Calculated properties

MoTa₄VC₆ (space group P3̄m1)
functional: r2SCAN+D3(BJ)-ATM
electronic density of states near the Fermi level (within about 0.4 eV): 0.413 states/eV per atom

BeSe (space group P3̄m1)
functional: r2SCAN+rVV10
calculated bandgap: 3.41 eV
experimental value: BeSe (F-43m): band gap = 4.0 eV

Ti4MoV3C4 (space group R3m)
functional: r²SCAN
electronic density of states near the Fermi level (within about 0.4 eV): 0.777 states/eV per atom

FeSi (space group Pm-3m), +2% biaxial strain in the (110) plane
functional: r²SCAN
volume: 10.4 Å³/atom

Na₂KPOS₃ (space group Cm), biaxial ε∥ = +1.5%, (001) plane
functional: HSE06
calculated Eg (direct): 4.373 eV

L12 Ni3Ge (space group Pm-3m), +0.8% uniaxial strain along [111]
functional: LDA
volume: 10.7 Å³/atom

SnSi5 (space group P3m1)
functional: LDA
ΔHf: 0.10 eV per atom

RbCsTe (space group P4/nmm)
functional: r2SCAN+D3(BJ)
calculated bandgap: 2.23 eV

InKSi₂O₆ (space group C2/c)
functional: MACE-MPA-0 (machine-learned potential)
ΔHf: -2.53 eV per atom

Ba2AgAs (space group R-3m)
functional: r²SCAN
conduction-band effective mass: 0.34 m₀

RbNaGe2H6 (space group Pm)
functional: PBEsol
static relative permittivity: 9.1

Ga₄SiGe₃P₄ (space group Cm)
functional: PBEsol
mh* (harmonic average over directions): 0.174 m₀
shear modulus (VRH average): 52.33 GPa
Young's modulus E in the Hill approximation: 128.8 GPa
Poisson's ratio (Voigt–Reuss–Hill average): 0.230
theoretical Vickers hardness (Hv, empirical model): 7.902 GPa